Simulation summary

Q: What does r²SCAN give for Mg3ZnS4 [No. 215]?
A: The volume per atom is 21.9 Å³ per atom.